Simulation summary

formula & case & functional & remark & Al 2p3/2 core-electron binding energy (CEBE) from the adsorbate-free substrate's vacuum level on a scale anchored to one measured line [eV] \\
\hline
hydroxyl-covered (0001) face of alpha-Al$_{2}$O$_{3}$ bearing 15.3 bridged OH groups per square nanometre & Al atom (in C2H5Al; bonded to C, and to 3 O of the surface) of the adsorbed product of the step O-H* + O-AlEt2* → (O)2AlEt* + C2H6 (earlier: AlEt3 monomer binds at O-H and loses Et as C2H6), coverage 0.73 per nm² & HSE06 ΔSCF on r2SCAN+rVV10 geometries & its lab check passed, but had no case like this; its calibration, in a metal, may not carry over; the product may have lower forms & 77.23 \\